| Compound | Space group | System | Functional | Remark | Result |
|---|---|---|---|---|---|
| reaction Ir(CH2CHCH2)3(g) + 3 HCHO(g) → Ir(s) + 3 CH2CCH2(g) + 3 CO(g) + 9/2 H2(g) | - | - | rev-vdW-DF2 | this method missed its lab check, putting depositions too far uphill | ZPE-uncorrected reaction energy (electronic energies only) 4.60 eV; Gibbs free energy of reaction at 200 °C and 1 bar partial pressure of each gas -0.91 eV; Gibbs free energy of reaction at 300 °C and 1 bar partial pressure of each gas -1.84 eV; Gibbs free energy of reaction at 400 °C and 1 bar partial pressure of each gas -2.78 eV |
| amorphous In-Ga oxide (In:Ga = 1:5) | - | O atom (neighbours Ga at 1.84 Å (which has 4 O), Ga at 1.89 Å (3 O), In at 2.48 Å (6 O); 2.78 Å from the defect) at interstitial H (charge -1; as H on metal; nearest metals Ga at 1.6 Å, Ga at 2.9 Å, In at 3.4 Å, In at 3.4 Å and Ga at 3.5 Å) | r2SCAN ΔSCF | not checked against measurements; a learned potential made the glass; usually not the lowest form at this charge; without the cell's charged background, about 0.2 eV higher per unit of positive charge | O 1s chemical shift in binding energy, referenced to the average of all O sites in the defect-free film -0.25 eV |
| hydroxylated α-Al2O3(0001), with 15.3 bridging OH per nm² | - | Hf atom (in C9H24HfN3; bonded to 3 N, and to 3 O of the surface) of the adsorbed product of the step O-H* + Hf(NEtMe)4 → O-Hf(NEtMe)3* + HNEtMe, coverage 0.73 per nm² | HSE06 ΔSCF on r2SCAN+rVV10 geometries | not checked against measurements; the product may have lower forms; less sure for a transition metal in a compound | Hf 4f7/2 binding energy shift relative to Hf bonded to 4 N in gas-phase Hf(NEtMe)4 -0.75 eV |
| baddeleyite-type hafnia | - | Y–Ta defect pair (Y_Hf–Ta_Hf), charge +1, spin 1/2, about C1 symmetry, nucleus: Ta with 7 O at 1.90 to 2.20 Å, part of the defect, 3.71 Å from the atom with the most spin | HSE06 | transition-metal guests' couplings missed their lab check; the PAW potential made test molecules' isotropic parts too large; the isotropic part lacks core polarization; in a test radical the isotropic part was over 25% off the all-electron value | ¹⁸¹Ta isotropic hyperfine constant a -2.22 MHz |
| Al2SbAs | P-4m2 | C on Al's site, an ordered alloy | r2SCAN+rVV10 with HSE06 band edges | this method missed its lab check | highest stable charge state 1 e; lowest stable charge state q -1 e |
| amorphous InGaO_x (In/Ga = 1/2) | - | In atom (with a share of the trapped electrons; neighbours O at 2.15, 2.21, 2.22 and 2.33 Å; nearest metal Ga at 2.58 Å; 1.54 Å from the defect) at an O vacancy with one H 3.6 Å away (charge -1; as H on metal; the missing O was bonded to 1 In and 2 Ga; the metals nearest to the vacant site are In at 1.5 Å, Ga at 1.7 Å, In at 2.5 Å, Ga at 3.0 Å and Ga at 3.3 Å) | LAK ΔSCF on r2SCAN geometries | not checked against measurements; a learned potential made the glass; metals trap two of the electrons, and in HSE06 such forms are almost never as stable as charge +1; without the cell's charged background, about 0.2 eV higher per unit of positive charge | In 3d chemical shift in binding energy, referenced to the average of all In sites in the defect-free film -0.36 eV |
| InSb (F-43m) at a substitutional Te doping level of 4.5×10²⁰ cm⁻³ (Sb-site dopant fraction x = 3.12%) | - | neutral dopants in a periodic supercell, lattice constants fixed at the undoped r2SCAN+rVV10 values, without SOC | TASK on r2SCAN geometries | the same calculation in HSE06 missed its lab check | band-filling shift of the absorption edge for as many electrons in the rigid bands of the dopant-free host 1.089 eV; electron effective mass from the plasma frequency (undoped host, rigid bands, same n) 0.192 m0; unscreened Drude plasma frequency of the pure host with equivalent rigid-band electron doping 1.80 eV |
| adsorbate-free Si(100) with buckled Si-Si dimers in a p(2×2) arrangement | - | surface Si atom (bonded to 3 Si, and to Mo of the adsorbate; 0.2 Å below the adsorbate-free surface's top heavy atom; one of 2 alike) beside reacted MoCl5 (split into Cl3Mo (on Si) and 2 × Cl (on Si)), areal coverage of 0.85 per square nanometer | HSE06 ΔSCF on r2SCAN+rVV10 geometries | its lab check passed, but had no case like this; other products may be lower | EB(Si 2p3/2) (adsorbate-free surface E_vac = 0, calibrated to one experimental line) 103.99 eV; Si 2p3/2 relative binding energy (substrate line set to zero) -0.30 eV |
| reaction Rh(C2H4)2(acac)* → Rh(CH3C(O)CHC(CH2)O)(C2H4)2* + H* on Rh(111) precovered with 5.7 NH per nm² | - | 1.57 nm² cell, acac: acetylacetonate | harmonic transition-state theory on optB88-vdW//rev-vdW-DF2 | the same calculation in rev-vdW-DF2 missed its lab check on clean surfaces' barriers; the barrier may be far too high, as the path may not begin at the reactant's lowest pose; any barrier to entering the layer is left out; may be too fast, as any rise to the separated fragments isn't counted | log₁₀ of the reaction probability per gas-surface collision at 300 °C, without blocking by the layer -6.9 |
| a regular Si-Si bond with added O near the interface of SiO2 on Si0.75Ge0.25(001) strained to Si | - | 1.6 Å into the Si0.75Ge0.25 from interface 1 | HISS | one site in one model; not checked against measurements | passivation reaction energy relative to O2 molecules, with the Fermi level at Si0.75Ge0.25 midgap (negative if exothermic) -4.63 eV; passivation reaction energy (negative if exothermic) from H2O, releasing H2 (Fermi level at mid-gap of Si0.75Ge0.25) -1.87 eV |
| germanium (Ge) | - | interstitial Mn atom (Mn_i), at the measured lattice, charge +2, spin 5/2, about Td symmetry, nucleus: Ge with 4 Ge at 2.44 to 2.45 Å, 4.71 Å from the atom with the most spin, mean of 12 alike | DD-PBE0 on HSE06 geometries | the isotropic part lacks core polarization | isotropic ⁷³Ge hyperfine constant -0.78 MHz; anisotropic ⁷³Ge hyperfine coupling constant b (A∥ = a + 2b) -0.08 MHz |
| amorphous HfO2 on monolayer WSe2 | - | W atom (bonded to 1 H at 2.03 Å and 5 Se at 2.49 to 2.53 Å; bonded to the added H; 3.1 Å into the monolayer WSe2 from the other interface) at a Se vacancy with added 2 H (charge +2; 1.3 Å into the monolayer WSe2 from the interface) in a stack | HSE06 on HSE06+D3(BJ) geometries | one small model of the interface | net charge on W from ground-state IAO population analysis 0.36 e |
| a-In–Ga–Zn–O with cation ratio In:Ga:Zn = 4:1:1 | - | Ga atom (bonded to 4 O; 3.01 Å from the defect) at an O vacancy holding one H (charge +1; as H on metal; the missing O was bonded to 4 In; nearest metals In at 2.1 Å, In at 2.3 Å, In at 2.5 Å, In at 2.6 Å and Ga at 3.3 Å) | r²SCAN | such values missed their lab check; a learned potential made the glass | quadrupole interaction constant C_Q of the ⁷¹Ga nucleus 13.4 MHz; EFG asymmetry parameter η 0.47 |
| O2 interstitial in amorphous Ga-Zn oxide with a cation ratio of Ga:Zn = 1:2 | - | at a site beside a void where it rests at charge 0 as a triplet O2 molecule, with O–Zn bonds of 2.46 Å and 2.36 Å | HSE06 (relaxed in HSE06) | a learned potential made the glass; not checked against measurements, and a related check on crystals missed; one site in one model | transition level ε(2−/0) measured down from the CBM 0.93 eV; transition level ε(1−/0) measured down from the CBM 1.19 eV; transition level ε(2−/1−) measured down from the CBM 0.67 eV |
| a-In–Ga–Zn–O with cation ratio In:Ga:Zn = 4:2:3 | - | In atom (neighbours O at 2.11, 2.11, 2.19 and 2.29 Å; nearest metal Zn at 3.28 Å; 2.32 Å from the defect) with the most spin in its sphere at an O vacancy holding one H (charge 0; as H on metal; the missing O was bonded to 3 In; nearest metals In at 2.1 Å, In at 2.2 Å, In at 2.3 Å, Ga at 3.0 Å and Zn at 3.4 Å) | r²SCAN | a learned potential made the glass; it may ionize in a larger cell; this form is never the stable one in HSE06 | spin-up minus spin-down s-electron count in the atomic PAW sphere 0.174 electrons; p spin population ρp inside the atom's PAW sphere 0.046 electrons; spin-up minus spin-down d occupation in the atom's PAW sphere 0.000 electrons |
| amorphous InZnO_x (In/Zn = 1/2) | - | In atom (bonded to 5 O; 3.40 Å from the defect) at an O vacancy (charge +2; the missing O was bonded to 2 In and 2 Zn; nearest metals Zn at 2.1 Å, Zn at 2.3 Å, In at 2.4 Å, In at 2.4 Å and Zn at 2.8 Å) | r²SCAN | not checked against measurements; a learned potential made the glass; includes a lasting rearrangement of the glass; without the cell's charged background, about 0.2 eV higher per unit of positive charge; with the core hole its sign may differ | In 1s binding energy shift in the initial-state approximation, relative to the In mean in the pristine film -0.04 eV; ΔEB(In 1s, initial state) with respect to the same site in the defect-free cell 0.19 eV |
| P at the coincidence boundary between Rh (111) and Ti (0001) | - | A = 1.00 nm² per solute, coincidence lattice of 16:13 surface meshes, azimuthal rotation 13.9°, Ti strained by 1.6% and 1.6% | r²SCAN | this method missed its lab check; an idealized interface, with no sites tried inside the Ti; the conductor would break within itself first | Rice-Wang change in work of separation per solute atom, solute on the Ti fracture surface (negative if embrittling) -0.84 eV; change in the Griffith work of interfacial separation due to the solute (solute on the Ti fracture surface) -0.13 J m⁻² |
| splitting of adsorbed SiF4 into adsorbed SiF3 and one F adatom on the Si-terminated (112) face of tetragonal WSi2 precovered with fluorine at an areal density of 9.6 atoms/nm² | - | periodic surface cell of 1.24 square nanometres | harmonic transition-state theory on RPBE//rev-vdW-DF2 | the surface itself rearranges; may include a further rebuilding of the surface | log10 of the rate constant of the forward reaction in s⁻¹ at 200 °C -17.9; log10 of the rate constant of the forward reaction in s⁻¹ at 300 °C -12.8; log10 of the rate constant of the forward reaction in s⁻¹ at 400 °C -9.2; log₁₀ of the reaction probability per gas-surface collision at 300 °C, without blocking by the layer -28.7 |
| rhombohedral LAO | R-3c, no. 167 | Ni replacing Al (Ni_Al), spin state with total moment 0 μB for defect charge +1 and 1 μB for defect charge 0 | HISS | - | configuration-coordinate difference ΔQ between the q = +1 and q = 0 equilibrium geometries 2.10 amu^½ Å; largest shift in atomic position between the relaxed +1 and 0 charge states 0.16 Å |
| diffusion of the pair of substitutional P and a vacancy on Si sites along the Σ11 (113)[1-10] symmetric tilt grain boundary in fluorite CoSi2 | - | - | PBEsol | not checked against measurements; a lower path may exist | activation energy for migration along [1-10] 1.90 eV; activation energy for migration along [33-2] 2.87 eV; excess migration barrier over bulk for the easiest direction 0.02 eV; migration barrier in the easiest direction minus the bulk's, plus the segregation energy -1.57 eV |
| amorphous La2Si2O7 | - | reaction Si-O + CH3OH → Si-OCH3 + H-O of one molecule with one Si-O bond, lowest found in a search over such bonds | PBE0-D3(BJ) on r2SCAN+rVV10 geometries | the same calculation in r2SCAN+rVV10 missed its lab check on reaction energies; a learned potential made the glass; the search is unsure in glasses with a metal; includes a lasting rearrangement of the glass | ΔE_rxn (vs. free molecule + empty glass, negative = favourable) -0.75 eV |
| rutile titanium dioxide | - | F–Al defect pair (F_O–Al_Ti), charge -1, spin 1/2, about C1 symmetry, nucleus: Ti with 6 O at 1.88 to 2.06 Å, 2.89 Å from the atom with the most spin | HSE06 | hardly checked against measurements for such a metal; much of the isotropic part may be the PAW potential's error; the orbital term is left out, and may be large | ⁴⁷Ti principal hyperfine coupling constant (smallest in magnitude) 0.64 MHz; principal value of A(⁴⁷Ti) with the second-largest magnitude -1.18 MHz; principal value of A(⁴⁷Ti) with the largest magnitude 2.45 MHz; core spin-polarisation contribution to the ⁴⁷Ti Fermi contact term 4.10 MHz |
| Zn and Hf co-doped wurtzite AlN (8.33% and 8.33% of cation sites, respectively) | - | (0001) thin film, in-plane biaxial strain -1%, one Al40Zn4Hf4N48 quasirandom supercell, homogeneous ferroelectric switching along the path through the planar h-BN-like configuration | LDA | the same calculation in r2SCAN+rVV10 missed its lab check; real films switch at far lower fields | intrinsic coercive field from the maximum slope of the switching path, forward 33.8 MV/cm; homogeneous-switching coercive field from the path's steepest slope, backward 33.8 MV/cm |
| decomposition of surface-bound AlH(CH2CHCH2) to surface-bound AlH and CH2CHCH2 on aluminum-terminated Ni2Al3(10-11) | - | - | r2SCAN+rVV10//rev-vdW-DF2 | the same calculation in rev-vdW-DF2 missed its lab check; the saddle has no imaginary mode on a rigid slab; the barrier may be too low, as DFT didn't follow the whole path; the barrier may be far too high, as the path may not begin at the reactant's lowest pose | activation energy from the adsorbed reactant 0.85 eV |
| wurtzite BeO | P63mc | Pd on Be's site | HSE06 | this charge state isn't settled | minimum Pd–O interatomic distance in charge state -1 2.04 Å; off-center distance of the Pd dopant, charge state -1 0.06 Å; minimum Pd–O interatomic distance in charge state -2 2.07 Å; off-center distance of the Pd dopant, charge state -2 0.17 Å; minimum Pd–Be interatomic distance in charge state -4 2.16 Å; off-center distance of the Pd dopant, charge state -4 0.06 Å |
| amorphous GaZnO_x (Ga/Zn = 2/1) | - | O atom (bonded to 3 Ga; 2.53 Å from the defect) at an O vacancy holding two H (charge 0; as two H on metals; the missing O was bonded to 3 Ga; nearest metals Ga at 1.8 Å, Ga at 2.1 Å, Ga at 2.2 Å, Zn at 3.4 Å and Ga at 3.5 Å) | r²SCAN | such values missed their lab check; a learned potential made the glass | ¹⁷O QCC (C_Q) 5.61 MHz; EFG asymmetry parameter η 0.34 |
| platinum dialuminide (PtAl2) | Fm-3m, no. 225 | V_Pt–P complex, Pt vacancy creation plus P insertion beside 8 Al, chemical potentials set by P2 gas and pure platinum | r2SCAN+rVV10 on rescaled r2SCAN geometries | not checked against measurements | heat of solution without zero-point correction 0.03 eV; ZPE-corrected solution energy (ZPE from r2SCAN) 0.04 eV |
| α-cristobalite SiO2(101) with 4.9 single silanols per nm² | - | etch step (*NH)Si(CH3)3 + H2O(g) → *NH2 + Si(CH3)3(OH)(g) (H2O breaking the last Si-N back bond), 1.63 nm² cell | HSE06-D3(BJ)//r2SCAN+rVV10 | r2SCAN+rVV10 missed its lab check on barriers; a lower path may exist | barrier height ΔE‡ above the adsorbed pre-reaction complex 1.30 eV; ETS (relative to separated reactants) 0.61 eV; transition-state energy relative to the adsorbed products 1.12 eV |
| gas-phase ligand exchange SiCl(CH3)3 + SiCl(CH3)3 → SiCl2(CH3)2 + Si(CH3)4 | - | - | r2SCAN-D4//ωB97X-D3(BJ) | not checked against measurements | enthalpy change from reactants to products at 298 K 14.0 kJ mol⁻¹ |
| Si2ON2 | Cmc21 | P on Si's site | DD-RSH-CAM | this charge state isn't settled | minimum P–N interatomic distance in charge state -5 1.79 Å; off-center distance of the P dopant, charge state -5 2.39 Å |
| monoclinic gallium(III) oxide | - | S–S defect pair (S_O–S_O), charge +1, spin 1/2, on the O site with 3 Ga at a mean 1.91 Å and the O site with 3 Ga at a mean 1.91 Å, about Ci symmetry, nucleus: S with 3 Ga at 2.22 to 2.36 Å and 1 S at 2.44 Å, part of the defect and with the most spin, mean of 2 alike | HSE06 | this charge is never the stable one; the isotropic part lacks core polarization | ³³S A-tensor eigenvalue with the smallest absolute value 77.3 MHz; ³³S HFC tensor principal component (intermediate in magnitude) 79.2 MHz; ³³S A-tensor eigenvalue with the largest absolute value 191 MHz |
| reaction 7 Al(CH3CH(CH2)CH3)3(g) + ZrF4(g) → ZrAl3(s) + 4 Al(CH3CH(CH2)CH3)2F(g) + 13/2 CH3CH(CH3)CH3(g) + 13/2 CH3C(CH2)CH3(g) | - | - | rev-vdW-DF2 | this method missed its lab check, putting depositions too far uphill | ZPE-uncorrected reaction energy (electronic energies only) -1.32 eV; Gibbs free energy of reaction at 200 °C and 1 bar partial pressure of each gas -8.26 eV; Gibbs free energy of reaction at 300 °C and 1 bar partial pressure of each gas -9.64 eV; Gibbs free energy of reaction at 400 °C and 1 bar partial pressure of each gas -10.99 eV |